Computed values

rev-vdW-DF2 predicts that pseudomorphic Co on Pd(110) (remark: the same calculation in r2SCAN+rVV10 missed its lab check on wetting; two layers have merged into one denser, buckled layer) has a ΔE per atom for adding monolayer 3 from unstrained bulk metal of -0.32 eV.